Computed values

r2SCAN predicts that monoclinic Cd6SSe4Te in C2, #5 has a formation energy of -0.7 eV per atom. MACE-MPA-0 (machine-learned potential) predicts that tetragonal Zr4MnRh3 in P4/mmm, #123 has a formation energy of -0.6 eV per atom. r2SCAN predicts that triclinic ordered AgGaS0.5Se1.5 in P1, #1 has a formation energy of -0.4 eV per atom. r2SCAN gives orthorhombic Sc4CP2 in Pbam, #55 a formation energy of -1.3 eV per atom. PBEsol gives cubic ordered Mg0.25Cd0.75IrRhAl in P-43m, #215 a formation energy of -0.5 eV per atom. LDA gives W3TaMo2Al2 in Pmm2 a formation energy of -0.2 eV per atom. SevenNet-0+D3(BJ) (machine-learned potential) predicts that monoclinic ordered Zn0.5Cd0.25Hg0.25Te0.25Se0.75 in Cm, #8 has a formation energy of -0.5 eV per atom. PBEsol gives orthorhombic Hf2TiMo9 in Immm, #71 a formation energy of -0.1 eV per atom.